compound	space group	system	method	remark	E_surf [J/m²]
ordered In0.4Ga0.6As0.6Sb0.4	Imm2, orthorhombic	(1 0 0)-oriented surface, 8.5 Å film	HSE06	doubtful: it includes the strain energy of another functional's geometry	0.46
Ir4Ru5	I4/mmm, tetragonal	(1 0 0)-oriented surface, 12.1 Å film	HSE06	doubtful: it includes the strain energy of another functional's geometry	3.36
NaSe	P6_3/mmc, hexagonal	(11-20)-oriented surface, 4.7 Å film	HSE06	-	0.30
SnCu3	P6_3/mmc, hexagonal	(0001)-oriented surface, 6.4 Å film	PET-MAD-S 1.6 (machine-learned potential)	-	1.07
AlZn2BaGe	I4mm, tetragonal	(1 0 0)-oriented surface, 11.1 Å film	r2SCAN	-	0.82
V9Mo2	C2/m	(110) surface, 4.0 Å film	r2SCAN	-	2.87
BaSn2Te3	Pmc21	(110) surface, 8.2 Å film	r2SCAN	-	0.30
ThNiPb	F-43m	(110) surface, 13.9 Å film	r2SCAN	-	1.36
Al3Zn	P4/mmm, tetragonal	(1 1 0)-oriented surface, 10.0 Å film	HISS	doubtful: it includes the strain energy of another functional's geometry	1.02
CoRuZrSc	P4mm, tetragonal	(1 1 0)-oriented surface, 4.5 Å film	MACE-MPA-0 (machine-learned potential)	-	1.62
Ga2MoNb2	P4/mbm, tetragonal	(1 0 0)-oriented surface, 10.1 Å film	r2SCAN+SOC	doubtful: it includes the strain energy of another functional's geometry	2.59
Au3Pt2	R-3m, rhombohedral	(10-11)-oriented surface, 7.3 Å film	PET-OMAD-S (machine-learned potential)	-	1.40
Al4RhYGe2	R-3m, rhombohedral	(11-20)-oriented surface, 10.2 Å film	PBEsol	-	1.38
marcasite-type RuN2	-	(1 0 0)-oriented surface, 8.1 Å film	MACE-MPA-0 (machine-learned potential)	-	1.18
PtGeTe	P2_13, cubic	(0 0 1)-oriented surface, 9.4 Å film	HSE06	doubtful: it includes the strain energy of another functional's geometry	0.79
CuAuCaGe2	I-4m2, tetragonal	(1 0 0)-oriented surface, 10.6 Å film	PBEsol	-	1.03
Sc5Sb4S	I4/mmm, tetragonal	(1 1 0)-oriented surface, 11.4 Å film	PBEsol	-	0.54
Li6S2Se	I4/mmm	(101) surface, 7.9 Å film	r2SCAN	doubtful: it includes the strain energy of another functional's geometry	0.51
Ga2InPd8	Immm, orthorhombic	(0 0 1)-oriented surface, 18.2 Å film	rev-vdW-DF2	doubtful: it includes the strain energy of another functional's geometry	1.65
Au2CsF7	C2/c, monoclinic	(0 0 1)-oriented surface, 9.4 Å film	PET-MAD-S 1.6 (machine-learned potential)	-	0.15
Mg5Cu4Zn	P4/mmm	(101) surface, 9.2 Å film	WC	doubtful: it includes the strain energy of another functional's geometry	1.24
ordered Mg0.5Cd0.5S0.5Se0.5	Cm, monoclinic	(0 1 0)-oriented surface, 4.2 Å film	r2SCAN+D4	-	0.48
Ni3Fe2Mn5	P4/mmm, tetragonal	(1 0 1)-oriented surface, 11.2 Å film	r2SCAN	-	2.15
Nb5Ta4	P-3m1, trigonal	(10-10)-oriented surface, 12.0 Å film	HISS	doubtful: it includes the strain energy of another functional's geometry	2.82